Simulation summary

We ran rev-vdW-DF2 on the formation of MoO* and NH* from MoO(NH)* on the Mo/N-terminated (001) facet of β-phase Mo2N and found that its Mo-N distance in the transition state (breaking bond) is 2.84 Å, its magnitude of the transition state's imaginary frequency (rigid slab) is 90 cm-1, its net Bader charge on the adsorbate in the transition state is -1.18 e and its zero-point correction to the forward barrier is -0.03 eV. When the reaction Mo((CH3)3CN)2(N(CH3)2)2* → Mo((CH3)3CN)(N(CH3)2)2* + (CH3)3CN* on Mo(110) precovered with 3.4 N(CH3)2 per nm² (supercell area of 1.75 nm²) is calculated with rev-vdW-DF2, the Mo-N distance in the transition state (breaking bond) is 3.46 Å, the magnitude of the transition state's imaginary frequency (rigid slab) is 59 cm-1, the net Bader charge on the adsorbate in the transition state is -1.36 e and the zero-point correction to the forward barrier is 0.17 eV.